Computed values

r2SCAN run on (10-10) hexagonal Rh3Ru surface (#194), slab thickness = 9.3 Å finished: workfunction = 5.06 eV